Relaxed structures from a DFT study of interstitial O near the interface of monoclinic HfO2(001) on amorphous SiO2

They can include metastable forms and reference structures, such as a clean host or a free molecule. Learned potentials proposed many of the starting structures, and made any amorphous part.

A periodic cell (Hf100O357Si78, charge -1, net moment 1 μB), relaxed in HSE06:
535
Lattice="11.5873 11.5557 0 -11.3424 11.5557 0 0 0 26.6217" pbc="T T T"
O -0.963 1.829 0.119
O 0.519 4.082 0.064
O 2.871 8.647 0.093
O -3.526 8.833 0.108
O 7.935 8.836 0.103
O -8.007 11.331 0.104
O 3.452 11.33 0.096
O -0.854 13.395 0.113
O 0.646 15.642 0.058
O 2.999 20.205 0.104
O 1.164 6.744 0.203
O 1.304 18.294 0.221
O -5.171 15.714 0.322
O 6.292 15.712 0.313
O -1.833 5.309 0.519
O 0.586 9.315 0.519
O -8.557 13.86 0.522
O 2.904 13.861 0.523
O -1.721 16.86 0.51
O 0.71 20.868 0.522
O -3.884 11.815 0.628
O 7.578 11.825 0.62
Hf -5.772 11.408 0.69
Hf 5.689 11.415 0.686
O -6.018 7.027 0.779
O 5.442 7.029 0.765
Hf 3.535 6.789 0.966
Hf -1.468 9.022 0.981
Hf 3.66 18.344 0.97
Hf -1.346 20.572 0.982
Hf 0.788 2.236 1.234
Hf 0.903 13.792 1.229
Hf -3.7 4.493 1.261
Hf -3.574 16.043 1.268
Hf -2.219 12.35 1.422
Hf 9.246 12.347 1.417
Hf -6.604 14.754 1.406
Hf 4.856 14.756 1.393
Hf 0.127 5.593 1.588
Hf -9.052 10.105 1.569
Hf 2.405 10.106 1.558
Hf 0.25 17.148 1.592
Hf -4.645 8 1.689
Hf 6.819 7.993 1.68
O 3.625 4.902 1.762
O -10.14 11.877 1.788
O 1.314 11.875 1.779
O -3.027 14.241 1.832
O 8.444 14.248 1.822
O 3.742 16.46 1.76
O -5.604 9.743 1.903
O 5.86 9.739 1.888
O -0.837 7.359 2.007
O -0.715 18.911 2.008
O -1.335 10.696 2.404
O 10.131 10.694 2.408
O -5.864 13.006 2.38
O 5.595 13.01 2.354
O 0.912 3.783 2.547
O -3.72 6.176 2.469
O 1.035 15.339 2.544
O -3.597 17.729 2.466
O -8.173 8.365 2.582
O 3.287 8.366 2.566
O -0.637 1.748 2.747
O -2.847 8.676 2.728
O 8.618 8.672 2.723
O -0.521 13.308 2.739
O 1.689 6.277 2.807
O -7.604 10.967 2.801
O 3.861 10.97 2.783
O -5.033 15.573 2.839
O 6.432 15.581 2.831
O 1.806 17.836 2.819
O -1.144 5.117 3.22
O -7.792 14.411 3.234
O 3.688 14.425 3.24
O -1.016 16.679 3.228
O 1.254 9.746 3.278
O -3.194 12.117 3.3
O 8.265 12.117 3.284
O 1.375 21.302 3.279
O -5.564 7.597 3.507
O 5.893 7.588 3.492
Hf 2.627 4.623 3.698
Hf -1.97 6.975 3.718
Hf 4.843 9.357 3.747
Hf -11.121 11.565 3.668
Hf 0.336 11.564 3.663
Hf -4.189 13.852 3.711
Hf 7.275 13.854 3.695
Hf 2.753 16.186 3.699
Hf -1.842 18.536 3.724
Hf -6.618 9.361 3.769
Hf 4.097 12.616 4.035
Hf 1.773 7.934 4.134
Hf -2.798 10.304 4.121
Hf 8.673 10.306 4.108
Hf -7.363 12.616 4.05
Hf 1.899 19.498 4.147
Hf -0.601 3.359 4.163
Hf -5.143 5.698 4.187
Hf -0.477 14.915 4.162
Hf -5.014 17.251 4.184
O -9.395 12.344 4.421
O 2.06 12.372 4.392
O -2.603 3.033 4.519
O 4.331 5.394 4.472
O -4.808 10.042 4.484
O 6.663 10.035 4.46
O -2.478 14.602 4.513
O 4.449 16.974 4.474
O -0.236 7.556 4.568
O -0.108 19.131 4.57
O 5.99 12.887 5.031
O 1.312 3.641 5.097
O -3.241 5.942 5.122
O 3.649 8.256 5.148
O -0.916 10.562 5.052
O 10.554 10.565 5.055
O -5.464 12.875 5.069
O 1.438 15.207 5.093
O -3.116 17.499 5.114
O -7.81 8.268 5.175
O -0.3 1.475 5.348
O 4.391 10.729 5.345
O -0.191 13.033 5.33
O 2.076 6.076 5.402
O -2.504 8.394 5.376
O -7.077 10.735 5.373
O -4.725 15.338 5.398
O 6.738 15.348 5.387
O 2.199 17.652 5.41
O -2.377 19.957 5.38
O -0.963 4.404 5.939
O 1.37 8.959 5.92
O -3.18 11.299 5.949
O 8.288 11.316 5.921
O -7.733 13.606 5.906
O 3.726 13.589 5.916
O 1.501 20.543 5.934
O 5.965 6.598 6.048
O -0.833 15.942 5.96
O -5.5 6.603 6.062
Hf 1.609 1.742 6.297
Hf -0.604 8.624 6.349
Hf -5.178 10.979 6.332
Hf 6.293 10.964 6.3
Hf 1.717 13.304 6.277
Hf -2.973 4.061 6.352
Hf 3.941 6.345 6.37
Hf -2.851 15.608 6.362
Hf 4.058 17.944 6.384
Hf -0.48 20.201 6.358
Hf 3.116 9.652 6.735
Hf -1.445 11.997 6.735
Hf 10.036 11.978 6.729
Hf -6.007 14.302 6.746
Hf 5.446 14.322 6.719
Hf 0.784 5.056 6.788
Hf -3.758 7.366 6.805
Hf -8.342 9.676 6.776
Hf 0.905 16.642 6.784
Hf -3.64 18.916 6.803
O 2.116 11.43 6.985
O 4.381 4.522 7.127
O -4.733 9.145 7.12
O 6.725 9.139 7.107
O -9.309 11.464 7.075
O -2.39 13.791 7.144
O 4.474 16.098 7.108
O -0.118 6.862 7.247
O 9.118 13.807 7.157
O -0.017 18.435 7.235
O -0.584 10.285 7.645
O 1.65 3.346 7.698
O 4.011 7.946 7.744
O -5.106 12.603 7.731
O 6.331 12.607 7.653
O 1.784 14.928 7.69
O -0.454 21.848 7.658
O -2.892 5.662 7.773
O -7.448 7.982 7.785
O -2.758 17.218 7.752
O 4.786 10.518 7.934
O 0.235 12.863 7.918
O 0.104 1.282 7.964
O 2.467 5.881 8.023
O -2.088 8.189 8.029
O -6.662 10.545 7.972
O -4.309 15.176 8.009
O 7.153 15.186 7.984
O 2.58 17.505 8.034
O -1.983 19.765 8.053
O 2.044 9.31 8.501
O 8.93 11.637 8.516
O -7.052 13.981 8.54
O 2.143 20.883 8.536
O -0.346 4.673 8.576
O -2.48 11.662 8.569
O 4.457 14.032 8.557
O -0.155 16.299 8.605
O -4.768 7.074 8.688
O 6.692 7.055 8.674
Hf 1.115 11.126 8.84
Hf -10.344 11.145 8.919
Hf 8.026 13.433 8.909
Hf 3.359 4.199 8.988
Hf 5.662 8.815 8.963
Hf -5.76 8.855 8.974
Hf -3.446 13.443 8.975
Hf 3.455 15.791 8.953
Hf -1.21 6.5 9.067
Hf -1.096 18.088 9.071
Hf 4.823 12.155 9.273
Hf 0.27 14.466 9.345
Hf 0.148 2.883 9.367
Hf -4.35 5.229 9.423
Hf 2.53 7.523 9.417
Hf -2.046 9.829 9.367
Hf 9.361 9.85 9.39
Hf -6.591 12.185 9.386
Hf -4.21 16.759 9.429
O 2.821 11.95 9.542
Hf 2.628 19.141 9.476
O -8.598 11.849 9.715
O -4.032 9.577 9.754
O 7.364 9.565 9.753
O -1.711 14.087 9.806
O -6.209 16.474 9.811
O 5.225 16.522 9.799
O -1.841 2.379 9.92
O 0.577 6.953 9.934
O 0.655 18.691 9.948
O -0.117 10.077 10.178
O -0.094 21.732 10.21
O 1.986 3.22 10.27
O 4.454 7.728 10.342
O 6.696 12.428 10.259
O 2.134 14.78 10.267
O -2.341 16.956 10.347
O -2.497 5.38 10.417
O -7.018 7.79 10.397
O -4.709 12.413 10.42
O 0.587 12.554 10.497
O 7.448 14.881 10.524
O 0.505 1.024 10.576
O 2.907 5.588 10.649
O 5.079 10.236 10.563
O -6.28 10.26 10.56
O -4.01 14.879 10.599
O 2.974 17.188 10.626
O -1.703 7.887 10.706
O -1.646 19.519 10.766
O 2.128 8.692 11.042
O 4.416 13.166 11.06
O -6.995 13.293 11.087
O 2.26 20.406 11.145
O -0.267 3.9 11.21
O -2.358 10.877 11.172
O 8.932 10.956 11.16
O -0.095 15.444 11.222
O -4.733 6.153 11.476
Hf 2.425 12.853 11.462
O -4.561 17.729 11.469
Hf -2.286 3.613 11.594
Hf 4.787 5.976 11.583
Hf 6.984 10.49 11.62
Hf -8.951 12.827 11.582
Hf -2.155 15.209 11.57
Hf 4.859 17.53 11.583
Hf 0.19 8.139 11.717
Hf -4.292 10.49 11.684
Hf 0.264 19.847 11.737
Hf -0.535 11.359 11.816
Hf 10.737 11.578 11.825
Hf 6.204 13.795 11.785
Hf 1.456 4.662 11.946
Hf -7.552 9.485 11.946
Hf 3.728 9.454 11.999
Hf 1.621 16.194 11.979
O 2.712 11.092 12.097
Hf -5.209 13.704 12.09
Hf -3.013 6.999 12.367
O -3.801 8.751 12.369
O 7.434 8.811 12.424
O -8.368 11.17 12.354
O 5.141 15.538 12.392
Hf -2.92 18.666 12.385
O -1.686 13.14 12.477
O 1.514 6.736 12.582
O -6.255 15.53 12.595
O 1.615 18.394 12.557
O -0.342 21.441 12.707
O 2.557 3.066 12.769
O -0.242 9.708 12.754
O 2.644 14.53 12.794
O 4.174 7.532 12.915
O 7.233 12.213 12.881
O 9.701 13.168 12.855
O -7.45 7.641 12.993
O -3.877 12.151 13.042
O 7.695 14.606 13.045
O -2.019 16.625 13.008
O -2.134 4.872 13.133
O -0.956 6.971 13.144
O -5.889 10.346 13.132
O 5.19 10.658 13.143
O -10.635 12.206 13.14
O -3.542 14.582 13.118
O 0.694 12.35 13.202
O -0.82 18.698 13.204
O 3.41 16.871 13.306
O 3.279 5.389 13.412
Si 3.771 3.822 13.55
O 4.934 13.407 13.527
Si 4.063 14.944 13.494
O 0.45 4.666 13.639
Si 2.737 7.072 13.637
O -6.337 12.938 13.598
O 0.553 16.35 13.625
Si 2.849 18.387 13.596
O 2.32 8.878 13.683
Si 8.285 13.222 13.653
Si -2.846 13.266 13.84
Si -0.868 5.503 13.944
Si -0.78 17.182 13.913
Si 4.89 11.866 14.18
O 1.7 21.312 14.228
O -3.425 6.875 14.34
Si -6.205 11.476 14.276
Si -10.625 11.245 14.43
O -3.237 18.558 14.367
O -1.194 13.575 14.472
Si -0.032 12.384 14.632
O 3.386 11.789 14.737
O -1.004 11.108 14.944
O -7.504 10.861 15.012
O -7.499 14.902 15.039
O 10.814 11.014 15.076
O 3.981 15.129 15.063
O 2.406 18.911 15.06
Si 1.754 8.73 15.216
O 2.356 7.182 15.259
O 8.136 13.125 15.267
O -3.358 13.293 15.407
O 0.163 8.758 15.46
O -2.46 8.999 15.544
O 5.875 11.881 15.456
O -0.978 16.953 15.508
Si 1.71 20.309 15.516
O -1.007 5.383 15.553
O 8.941 9.162 15.649
O -5.227 11.603 15.557
O -9.764 11.908 15.649
Si -3.276 7.602 15.75
Si -1.075 9.745 15.833
O 1.086 12.365 15.813
Si -3.125 19.254 15.793
O 0.165 20.173 15.949
Si 2.475 11.523 16.024
Si -0.973 21.341 16.041
O 2.309 9.916 16.167
Si -8.519 11.04 16.228
Si 6.823 12.924 16.242
Si -4.595 12.863 16.33
O -4.725 7.885 16.39
O 6.739 7.856 16.402
O 6.064 14.348 16.485
Si -6.892 15.041 16.514
Si 4.684 15.208 16.494
O -5.55 14.16 16.583
O 4.641 5.073 16.746
O -9.036 9.546 16.655
O 4.874 16.783 16.769
O -2.542 6.777 16.966
O -2.338 18.452 16.991
Si -1.243 5.837 17.079
Si -1.128 17.39 17.051
O -1.012 10.165 17.392
O 3.208 12.037 17.356
O 10.323 10.349 17.539
O -7.884 11.816 17.48
O -8.019 14.48 17.52
O 3.596 14.647 17.535
O 0.034 6.687 17.616
O 4.496 7.666 17.568
O 0.243 18.082 17.561
O -6.917 7.729 17.683
Si 5.993 8.289 17.746
O 7.181 12.292 17.684
Si -5.396 8.308 17.78
O -4.206 12.335 17.814
Si 4.098 6.113 17.863
O -5.188 9.884 17.928
O 6.192 9.877 17.863
Si 4.287 17.731 17.946
O 2.521 5.977 18.066
O 2.711 17.565 18.145
O -1.422 4.641 18.199
O -1.379 16.209 18.176
Si -8.299 13.124 18.338
Si 3.098 13.335 18.312
Si 6.95 11.032 18.7
O -9.859 13.018 18.714
Si 1.145 6.415 18.756
Si -4.415 11.034 18.754
O 1.565 13.469 18.755
Si 1.272 17.884 18.779
Si -1.32 10.522 18.932
Si 10.025 10.573 19.093
O 4.87 5.654 19.209
O -4.801 7.647 19.153
O 6.549 7.674 19.15
O -2.917 10.594 19.221
O 8.411 10.632 19.294
O -0.564 11.906 19.279
O 5.057 17.216 19.268
O 4.09 13.174 19.549
O 1.392 7.741 19.625
O 10.752 11.933 19.561
O -7.327 13.157 19.612
Si -0.744 4.362 19.674
O 0.607 5.245 19.73
Si -0.711 15.909 19.652
O 0.726 16.662 19.688
O 1.364 19.22 19.664
Si 0.43 13.047 19.826
Si 0.367 1.401 19.882
O -0.667 9.383 19.885
O 5.928 11.319 19.919
O -0.348 2.835 19.963
Si -5.337 6.414 20.042
Si 6.037 6.412 20.014
O -5.414 11.301 20.003
O -0.491 14.353 20.005
O -0.649 20.926 19.956
O -4.111 5.417 20.307
O -4.063 16.992 20.286
Si 0.763 8.929 20.489
O -9.688 10.084 20.466
O 1.845 10.143 20.455
Si 0.795 20.443 20.519
Si 4.906 12.331 20.642
Si -6.506 12.278 20.681
O -1.7 4.791 20.909
O -1.624 16.458 20.871
O -10.18 12.513 21.244
O 1.213 12.55 21.178
O 5.377 6.816 21.447
O 5.902 13.32 21.423
Si -3.16 4.983 21.536
O -5.997 6.833 21.473
O -7.673 11.499 21.537
O -5.568 13.284 21.511
Si -3.088 16.585 21.506
Si -9.276 11.193 21.591
Si 2.156 11.274 21.581
O 3.749 11.625 21.562
O 0.565 8.495 22.041
O -6.164 15.757 22.001
O 5.319 15.773 21.991
O 7.837 15.133 22.142
O -3.639 15.163 22.119
O 0.635 20.01 22.075
Si 6.327 14.557 22.343
Si -5.134 14.562 22.365
Si 4.991 5.712 22.562
Si 5.149 17.28 22.567
O -3.103 17.774 22.629
O -3.176 6.176 22.658
O -9.735 10.562 23.032
O 1.683 10.64 23.017
O 3.509 5.834 23.127
O 3.662 17.415 23.121
Si 0.737 9.348 23.404
Si 0.863 20.864 23.426
O -5.46 5.855 23.845
O -5.366 17.429 23.832
O -0.708 9.81 23.936
O -5.289 14.032 23.897
O 6.138 13.987 23.854
Si -4.059 6.613 23.965
Si -3.964 18.185 23.955
O -0.562 21.364 23.972
O -4.33 8.176 24.239
O 7.109 8.189 24.239
O 10.262 12.249 24.343
O -1.206 12.254 24.338
O -0.248 2.983 24.432
O 1.713 4.635 24.381
O -0.106 14.539 24.425
O 1.838 16.224 24.369
O -3.191 10.421 24.503
O 8.284 10.416 24.5
Si 3.21 5.167 24.579
O 1.33 8.435 24.596
O -7.807 12.992 24.601
O 3.626 12.995 24.593
Si 3.343 16.737 24.568
O 1.454 19.943 24.611
O -0.738 5.508 24.762
Si -1.661 10.765 24.803
Si 9.809 10.763 24.814
O -0.62 17.06 24.757
Si -6.53 13.99 24.91
Si 4.914 13.981 24.888
O -7.188 15.452 24.942
O 4.276 15.452 24.912
Si 0.327 4.35 25.078
Si 0.458 15.913 25.071
Si -0.369 1.608 25.221
Si -0.253 13.169 25.219
O -3.184 17.596 25.247
O -3.301 6.032 25.274
Si -4.188 9.411 25.297
Si 7.272 9.421 25.295
O 3.43 6.212 25.728
O -5.518 10.192 25.725
O 5.946 10.209 25.716
O -10.206 12.637 25.681
O 1.246 12.637 25.693
O 3.571 17.767 25.73
Si -1.773 6.221 25.771
Si -1.66 17.772 25.762
O -1.321 7.727 26.008
Si -8.571 12.657 25.993
Si 2.883 12.657 25.994
O -1.2 19.274 26.014
Si 1.374 8.225 26.194
Si 1.501 19.774 26.209
O -1.491 10.759 26.418
O 9.969 10.761 26.43
O -6.124 13.39 26.38
O 5.328 13.392 26.358
